## Ag₄Li₃Zn₂ (P-3m1, No. 164)
r2SCAN results
Ag 4d electron count per atom (filled states): 9.9
Ag 4d-band center vs. EF (occupied states): -5.03 eV
Zn 3d electron count per atom (filled states): 10
Zn 3d-band center vs. EF (occupied states): -7.50 eV

## F₆HgLiRh (P-31c, No. 163)
r2SCAN results
Hg 5d electron count per atom (filled states): 9.9
mercury 5d band centre (filled states only, valence band top at zero): -5.12 eV
Rh 4d electron count per atom (filled states): 7.0
rhodium 4d band centre (filled states only, valence band top at zero): -1.82 eV
F 2p electron count per atom (filled states): 5.6
fluorine 2p band centre (filled states only, valence band top at zero): -4.36 eV